First-principles data

Calculations on HfNiPd (I4mm, #107) with r2SCAN yield an optical dielectric constant (real part, 633 nm) of 3.7 and an ε2 at 633 nm of 12.